Computed values

| crystal | case | theory | remark | E_seg vs. interstitial solute in bulk W (E_seg < 0: segregation favored) [eV] |
|---|---|---|---|---|
| C atom at the Σ3 twist boundary on the (110) plane of bcc W | preferred interstitial site, areal solute density 1/0.85 nm⁻² | r2SCAN meta-GGA | this method missed its lab check | -1.61 |